First-principles data

The (010) surface plane of La₃Pt₃P₂ [Cmcm, No. 63] (slab thickness = 11.0 Å) was studied in DFT-PBEsol, where its N(E) within ~0.2 eV of E_F equals 0.525 states/eV per atom.